Task: estimate the r2SCAN result for Mg4HfPd5 in P4/mmm.
Answer: number of electrons in occupied 5d states per Hf atom 2.9, hafnium 5d band centre (filled states only, Fermi level at zero) -3.05 eV, number of electrons in occupied 4d states per Pd atom 9.5 and palladium 4d band centre (filled states only, Fermi level at zero) -3.41 eV

Q: What does r2SCAN give for magnesium pyroborate (Mg2B2O5) in P21/c?
A: The elastic modulus c46 is -3.4 GPa.

Task: estimate the r2SCAN+rVV10 result for InBi2 in P21/m.
Answer: free-carrier plasma frequency 4.31 eV, rms Fermi velocity ⟨v_F²⟩^(1/2) 8.19 ×10⁵ m/s, ρ_0λ product 23.4 ×10⁻¹⁶ Ω m², ω_p,min 3.22 eV, highest plasma frequency ω_p in any direction 4.79 eV and ρλ along the most favorable axis 19.0 ×10⁻¹⁶ Ω m²

Task: estimate the r2SCAN result for V3CoRu2 in P4/mmm.
Answer: V 3d PDOS at E_F (states/eV/V atom) 1.18, Co 3d PDOS at E_F (states/eV/Co atom) 0.28 and Ru 4d PDOS at E_F (states/eV/Ru atom) 0.42

Task: estimate the r2SCAN+rVV10 result for Na2CeN2 in P-3m1.
Answer: energy offset between the first and second valence bands 0.55 eV

Q: What does r2SCAN+U give for double perovskite BaPrMn2O6?
A: The number of electrons in occupied 5p states per Ba atom is 5.9, the barium 5p band centre (filled states only, Fermi level at zero) is -11.20 eV, the number of electrons in occupied 5d states per Pr atom is 1.2, the praseodymium 5d band centre (filled states only, Fermi level at zero) is -3.60 eV, the number of electrons in occupied 3d states per Mn atom is 4.9 and the manganese 3d band centre (filled states only, Fermi level at zero) is -4.35 eV.

Task: estimate the r2SCAN result for LaYInAl in F-43m.
Answer: spectral reflectance R(λ) at 450 nm 64 %, spectral reflectance R(λ) at 550 nm 61 %, spectral reflectance R(λ) at 633 nm 61 % and spectral reflectance R(λ) at 650 nm 61 %

Q: What does r2SCAN give for Co2RhIr2 in P-3m1?
A: The spectral reflectance R(λ) at 450 nm is 70 %, the spectral reflectance R(λ) at 550 nm is 73 %, the spectral reflectance R(λ) at 633 nm is 76 % and the spectral reflectance R(λ) at 650 nm is 77 %.

Q: What does r2SCAN give for SrAg2In2 in I4/mmm?
A: The interband part of Im ε(ω) at a photon energy of 3 eV is 5.6 and the interband part of Im ε(ω) at a photon energy of 5 eV is 3.9.

Q: What does r2SCAN+rVV10 give for C30H22Co2N4O10 in P-1?
A: The number of electrons in occupied 2p states per C atom is 2.5, the centre of gravity of the occupied C 2p states with respect to the top of the valence band is -5.70 eV, the number of electrons in occupied 2p states per O atom is 4.8 and the centre of gravity of the occupied O 2p states with respect to the top of the valence band is -4.38 eV.

Q: What does r2SCAN give for ZrPt2Al4 in Pnma?
A: The d_NN(Pt–Al) is 2.49 Å and the d_NN(Zr–Al) is 2.90 Å.

Task: estimate the r2SCAN+U+rVV10 result for Mn3Ga2Br8 in C2/m.
Answer: net magnetic moment μ 0.00 μB/atom

Q: What does r2SCAN+U+rVV10 shifted to the HSE06 gap give for NH4Co(HCO2)Cl2 in C2/c?
A: The long-wavelength limit of the optical refractive index n_∞ is 1.68, the ε_∞ is 2.82, the refractive index n (λ = 589 nm) is 1.70, the Δn (long-wavelength limit) is 0.134, the Δn(589 nm) is 0.142 and the V-number is 44.

Task: estimate the r2SCAN+rVV10 result for K2CdBr2F2 in I4/mmm.
Answer: d_NN(Cd–F) 2.26 Å, d_NN(Cd–Br) 2.67 Å and d_NN(K–F) 2.94 Å

Q: What does r2SCAN+rVV10 give for Sr4SiP4 in P42/nmc?
A: The principal EFG component V_zz at the Sr site is -2.83 ×10²¹ V/m², the EFG asymmetry parameter η at the Sr site is 0.94, the absolute value of the nuclear quadrupole coupling constant of strontium is 20.9 MHz, the highest zero-field quadrupole resonance frequency of the Sr nuclei is 3.21 MHz, the principal EFG component V_zz at the Si site is 0.26 ×10²¹ V/m² and the EFG asymmetry parameter η at the Si site is 0.00.

Q: What does HSE06 give for LaAgF4 in P4/mmm?
A: The computed minimum direct band gap is 4.83 eV, the computed E_g (with SOC) is 4.68 eV and the computed SOC-corrected minimum direct gap is 4.68 eV.

Task: estimate the HSE06 result for Cs2(PF6)F2 in C2/m.
Answer: computed band-gap energy 4.39 eV

Task: estimate the r2SCAN+rVV10 result for HfSnSe3 in Pnma.
Answer: number of electrons in occupied 5d states per Hf atom 2.6, number of electrons in occupied 5s states per Sn atom 1.8, centre of gravity of the occupied Sn 5s states with respect to the top of the valence band -5.52 eV, number of electrons in occupied 5p states per Sn atom 1.8, number of electrons in occupied 4p states per Se atom 4.5 and centre of gravity of the occupied Se 4p states with respect to the top of the valence band -2.69 eV

Task: estimate the r2SCAN result for LaRhGeO in P4/nmm.
Answer: volume 18.5 Å3/atom

Q: What does r2SCAN+U give for calcium ferrite (CaFe2O4) in I41/amd?
A: The number of electrons in occupied 3d states per Fe atom is 5.6, the centre of gravity of the occupied Fe 3d states with respect to the top of the valence band is -5.73 eV, the number of electrons in occupied 2p states per O atom is 5.2 and the centre of gravity of the occupied O 2p states with respect to the top of the valence band is -2.45 eV.

Q: What does HSE06 give for C5H2F4N2 in P21/c?
A: The computed minimum direct band gap is 4.92 eV and the computed E_g (with SOC) is 4.92 eV.

Task: estimate the r2SCAN result for Gd2PuO6 in Immm.
Answer: n-type DOS effective mass 1.3 m₀, conduction band effective density of states N_c at 300 K 3.6e+19 per cm³, E(next same-spin CB) − E(lowest CB) 0.48 eV, opposite-spin CB edge relative to the overall CB minimum 1.37 eV, effective mass (holes) 1.8 m₀ and hole density-of-states effective mass 1.8 m₀

Task: estimate the r2SCAN result for Y8PtCu2 in C2/m.
Answer: Y 4d PDOS at E_F (states/eV/Y atom) 0.80, Pt 5d PDOS at E_F (states/eV/Pt atom) 0.24 and Cu 3d PDOS at E_F (states/eV/Cu atom) 0.066

Task: estimate the r2SCAN+U result for dicesium neptunyl tetrachloride (Cs2NpO2Cl4) in C2/m.
Answer: absolute value of the nuclear quadrupole coupling constant of oxygen 1.38 MHz, highest zero-field quadrupole resonance frequency of the O nuclei 0.411 MHz, principal EFG component V_zz at the Cl site -6.18 ×10²¹ V/m², EFG asymmetry parameter η at the Cl site 0.93, absolute value of the nuclear quadrupole coupling constant of chlorine 12.2 MHz and highest zero-field quadrupole resonance frequency of the Cl nuclei 6.92 MHz

Task: estimate the r2SCAN result for Sr2Pt4AlSi3 in P-4m2.
Answer: DOS at E_F with SOC 0.54 per eV per atom

Task: estimate the r2SCAN+rVV10 result for C17H15N2O3P in P-1.
Answer: electron band mass 9.70 m₀

Task: estimate the r2SCAN result for Ta2Al5Ge5 in Cmcm.
Answer: volume 17.7 Å3/atom

Task: estimate the r2SCAN result for Y5RuAg2 in Pbam.
Answer: d_NN(Y–Ru) 2.63 Å and d_NN(Y–Ag) 3.00 Å

Task: estimate the r2SCAN result for K3HoSi2O7 in P63/mcm.
Answer: elastic modulus c11 169 GPa, elastic modulus c12 67.0 GPa, elastic modulus c13 58.2 GPa, elastic modulus c33 178 GPa and elastic modulus c44 49.6 GPa

Task: estimate the r2SCAN result for Ca2Pt4Ge3Si in P-4m2.
Answer: DOS at E_F with SOC 0.42 per eV per atom

Task: estimate the r2SCAN result for Zn2GeSiAs4 in I-4.
Answer: ⟨V_Bader⟩(Zn) 15.8 Å³, ⟨V_Bader⟩(Ge) 19.1 Å³, ⟨V_Bader⟩(Si) 13.8 Å³ and ⟨V_Bader⟩(As) 27.9 Å³

Task: estimate the r2SCAN result for Ca8Ir2Ga in C2/m.
Answer: free-carrier plasma frequency 2.36 eV, rms Fermi velocity ⟨v_F²⟩^(1/2) 2.73 ×10⁵ m/s, ρ_0λ product 26.5 ×10⁻¹⁶ Ω m², ω_p,min 2.25 eV, highest plasma frequency ω_p in any direction 2.51 eV and ρλ along the most favorable axis 23.5 ×10⁻¹⁶ Ω m²